Calculations on the band of the bend of CH bonded to two C and Ru (mixed with the C-C stretch of CH3 bonded to C; C-C stretch of CH2 bonded to C and Ru; the higher in wavenumber of 2 such; one mode per cell) at the reacting site after the step O-H* + Ru(EtCp)(dmpd) → O-Ru(dmpd)* + EtCpH (dmpd = 2,4-dimethylpentadienyl) on α-cristobalite SiO2(101) slab bearing 4.9 single silanols (≡Si-OH) per square nanometer of surface (1.6 nm² cell) with DFT-PBEsol (remark: not checked against measurements; the product may have lower forms; rough, from few k-points) yield an infrared intensity (per cell, summed over both in-plane directions) of 0.3 km/mol.